First-principles data

1. W(CO)3(PH3)⁻(g) → W(CO)2(PH3)⁻(g) + CO(g): ωB97M-V//ωB97X-D3(BJ) (remark: not checked against measurements) dissociation energy at 0 K 2.32 eV
2. the gas-phase dissociation AlMe2Br⁺ → AlMeBr + CH3⁺: ωB97M-V//ωB97X-D3(BJ) (remark: not checked against measurements) dissociation energy at 0 K 3.90 eV
3. gas-phase release of a singly charged iodine cation from CH2I⁺ to form CH2: ωB97M-V//ωB97X-D3(BJ) (remark: not checked against measurements) dissociation energy at 0 K 4.70 eV
4. the gas-phase dissociation MoO2Cl2(OH2)⁻ (in loosely held pieces) → MoOCl2(OH2) + O⁻: ωB97M-V//ωB97X-D3(BJ) (remark: not checked against measurements) dissociation energy at 0 K 6.66 eV